- lithium aluminum hydride (LiAlH4) (P2/c): DFT-HSE06 theoretical minimum direct energy gap 5.04 eV
- CoNiPd4Si3 (Amm2): DFT-r2SCAN V/N 13 Å³/atom
- ZrFe3Co8Al4 (I4/mmm): DFT-r2SCAN highest magnetic moment on any atom 3.00 μB, μ0M 0.98 T, absolute DOS spin polarization at EF 96 %, energy by which FM order is favored over the best competing order 121 meV per magnetic atom
- In5GaAl6O18 (P-31m): DFT-HSE06 net magnetic moment μ 0.0 Bohr magnetons per atom
- SrLa3SbSe4 (P2_1/m): DFT-r2SCAN enthalpy of formation -2.1 eV/atom
- manganese disulfide (MnS2) (Pa-3): DFT (LDA) ρ_calc 5.04 g/cm^3, ΔE vs. competing phases 113 meV/atom, density of states at the Fermi level 0.75 per eV per atom; vs lab value: MnS2 (hauerite, Pa-3): density 3.46 g/cm³ (from specific gravity)
- beta-tellurium dioxide: the RPA on two polymorphs RPA correction to the energy relative to the starting structure 0.0 meV/atom, RPA relative energy (starting structure as zero) 0.0 meV/atom
- Mn2Au2O5 (P2_1/m): r²SCAN+U ρ_calc 8.73 g/cm^3, ΔE vs. competing phases 30 meV/atom
- (30-31) ScMnSi surface (P-62m): DFT-r2SCAN specific surface energy 1.8 J m-2
- La2VTe4 (P2_1/c): r²SCAN+rVV10 highest magnetic moment on any atom 2.54 μB, μ0M 0.00 T, energy by which FM order is favored over the best competing order -4 meV per magnetic atom
- CsRbSc6In6(NO2)2F40 (P-1): DFT-r2SCAN net magnetic moment μ 0.0 Bohr magnetons per atom
- GdSc3O6 (Pc): DFT-r2SCAN enthalpy of formation -3.8 eV/atom
- (01-18) Ta3C2 surface (R-3m): DFT-r2SCAN specific surface energy 2.6 J m-2
- IrAsP (P2_1/c): DFT-HSE06 theoretical band gap 1.3 eV
- Cu8Si (F-43m), along: 1 0 0: DFT-r2SCAN theoretical tensile strength σ_max in the cubic [001] direction 20.9 GPa, critical strain at the ideal tensile strength 23 %
- Ba2MnAlN3 (Cmce): DFT-r2SCAN ρ_calc 5.27 g/cm^3, ΔE vs. competing phases 127 meV/atom, cohesive energy 4.50 eV/atom
- Li2Ti3Bi2Te2 (P-3m1): DFT-r2SCAN highest magnetic moment on any atom 1.32 μB, μ0M 0.00 T, absolute DOS spin polarization at EF 0.00 %
- Mn2Ni2SiAs (P-6): DFT-r2SCAN shear modulus of elasticity 70 GPa, Young's modulus 179 GPa
- Ca3ZnCoO6 (R-3c): r²SCANh electronic band gap (r2SCANh hybrid meta-GGA) 2.14 eV, r²SCANh direct–fundamental gap difference 0.00 eV
- (011) Li2BaGe surface (Pmmn): DFT-r2SCAN specific surface energy 0.5 J m-2
- AuInHfO5 (R3m): DFT-r2SCAN ρ_calc 9.51 g/cm^3, ΔE vs. competing phases 329 meV/atom, cohesive energy 5.03 eV/atom, density of states at the Fermi level 0.31 per eV per atom
- tungsten mononitride (WN) (Pnma), (001) surface plane: DFT-r2SCAN workfunction 4.9 eV; vs lab value: WN (phase not stated): work function 5 eV (capacitor top electrode material)
- BaMoS3 (Pnma): DFT-r2SCAN enthalpy of formation -1.4 eV/atom
- FePdSnGeS4 (P6_3mc): r²SCAN+rVV10 ρ_calc 5.06 g/cm^3, ΔE vs. competing phases 191 meV/atom, cohesive energy 4.00 eV/atom, density of states at the Fermi level 0.42 per eV per atom